Ta4W (I4/m), species: O2 by r2SCAN+rVV10 => energy release (−ΔE) on reactive uptake of O2 8.92 eV per molecule, O2 uptake by weight in the first reaction step 2.2 %